| Compound | Symmetry | System | Functional | Remark | Result |
|---|---|---|---|---|---|
| half-Heusler AuCaBi | - | - | HSEsol | - | theoretical VBM–CBM gap 0.00 eV |
| CsAg2YCl6 | R-3 | - | HSE06 | without LO-TO splitting | maximum zone-center phonon frequency (no LO-TO splitting) 252 cm⁻¹ |
| La3YO | Pm-3m | at a pressure of 1 GPa | HSE06 | - | lowest zone-center optical phonon frequency (negative if imaginary) 94.66 cm⁻¹ |
| BaMn2PAs | I4mm | - | SevenNet-0 (machine-learned potential) | without LO-TO splitting | maximum zone-center phonon frequency (no LO-TO splitting) 315 cm⁻¹ |
| SnPt2S2Se4 | C2/m | - | r2SCAN+D3(BJ) | - | mass density 7.437 g/cm^3; average nearest-neighbor distance ⟨dNN⟩ 2.464 Å; lattice parameter along the a axis 12.96 Å; lattice parameter b 3.707 Å; unit cell dimension c 8.428 Å; ∠(a, c) of the conventional cell 101.4 degrees |
| Mg2Al3GaO8 | Cm | - | r2SCAN | - | volume 8.7 Å³ per atom |
| L12 MnNi3 | Pm-3m | uniaxial strain ε = +2% along [110] | PBEsol+DMFT | - | max. long-lived d moment (PM state) 3.461 μ_B; highest instantaneous on-site magnetic moment of the d electrons 3.637 μ_B |
| stannite-type AZTS | - | biaxial ε∥ = +0.5%, (001) plane | BEEF-vdW | - | volume 24.2 Å³ per atom |
| Li3PO4 | I-42m | - | GAM | - | GH 43.93 GPa; Hill-averaged Young's modulus 109.0 GPa; C11 116.6 GPa; C12 38.22 GPa; C13 54.83 GPa |
| AgIn2GaF6 | P-3m1 | - | PBEsol | - | me* 0.54 m0 |
| Al5N2P3 | R3m | - | PBEsol | - | lowest zone-center optical phonon frequency (negative if imaginary) 67.21 cm⁻¹ |
| InAu2Sb | R-3m | +2.4% uniaxial strain along [1-100] | HSE06 | - | volume 22.9 Å³ per atom |
| TiTaAl2 | Cmmm | - | rev-vdW-DF2 | - | electronic DOS in a window of about ±0.2 eV centered on the Fermi energy 0.620 states/eV per atom; avg. Fermi velocity vF 4.310 10⁵ m/s |
| CaHgF4 | P4/mmm | superlattice, 1/1 stacking | PET-MAD-S 1.6 (machine-learned potential) | - | volume 13.9 Å³ per atom |
| BeNaAgSiSe4 | I-4 | uniaxial strain ε = -0.8% along [110] | PBEsol | - | static dielectric constant κ 9.6 |
| Cd3Hg2Se5 | I-4m2 | - | HSE06 | - | theoretical VBM–CBM gap 0.71 eV |